Sc₄TaRu₅ (P4/mmm, #123), (110)-oriented surface
functional: r2SCAN+rVV10
work function Φ: 4.25 eV

Bi₂₄PdAs₇S₄₈ (P1, #1)
functional: r2SCAN+rVV10
bulk modulus: 27 GPa

AuAsO₄ (C2/c, #15)
functional: r2SCAN
ρ: 6.04 g cm⁻³
energy relative to the most stable decomposition products: -42 meV per atom
E_coh per atom: 3.70 eV atom⁻¹

CdCo₇B₁₆O₃₂ (C2, #5)
functional: r2SCAN+U
max. atomic moment: 2.65 μ_B
magnetisation μ0M: 0.08 T
energy of the lowest non-ferromagnetic order relative to the ferromagnetic state: -4 meV per magnetic atom